First-principles data

According to DFT-PBEsol, MgZn2SbS4 in I-42m has a DOS within ~0.2 eV of EF of 0.703 states/eV per atom. At the DFT-HSE06 level, hexagonal Ta₄N₂PAs in P6̄m2 shows a DOS within ~0.2 eV of EF of 0.384 states/eV per atom. At the OFR2 level, orthorhombic NbV in Cmmm shows a DOS within ~0.2 eV of EF of 1.551 states/eV per atom, a Fermi velocity averaged over the Fermi surface of 4.059 10⁵ m/s, a Drude ħω_p (rms average over x, y and z) of 7.473 eV and a product of resistivity and electron mean free path, averaged over directions of 4.321 10⁻¹⁶ Ω m². At the DFT-PBEsol level, MoNbCN in P21/m (on the lattice of TiNbCN) shows a DOS within ~0.2 eV of EF of 0.471 states/eV per atom.